{"compound": "the reaction RuCl2(CO)3* → RuCl(CO)3* + Cl* on Ru(0001) precovered with 9.8 H per nm²", "system": "1.02 nm² cell", "method": "rev-vdW-DF2", "Ru-Cl bond length in the transition state (breaking bond) [angstrom]": 3.02, "ν‡ (magnitude of the imaginary frequency, fixed slab) [cm-1]": 79, "q_Bader(ads) at the TS [e]": -0.82, "zero-point energy correction to the forward activation energy [eV]": -0.01}